We ran transition-state theory on rev-vdW-DF2//r²SCAN+rVV10 (no better than guessing on published processes) on the initial uptake of MoF6 after the inhibitor butanethiol (100 Pa; a layer with a one-molecule gap in each cell wherever it stays) on pristine TiN(100) compared to amorphous Si₃N₄ bearing NH₂ (4.3 nm⁻²) and NH (4.3 nm⁻²) (at 10 Pa precursor) (remark: this method missed its lab check on sticking probabilities; first steps on ideal surfaces, not a film's selectivity; one patch of a glass that a learned potential made; the slab has a lower form; this approach missed its lab check on selectivity; uptake on TiN(100) is rough) and found that its decimal log of the ratio of uptake rates on TiN(100) and on Si₃N₄ at 250 °C is 2.2 and its decimal log of the ratio of uptake rates on TiN(100) and on Si₃N₄ at 400 °C is 2.8.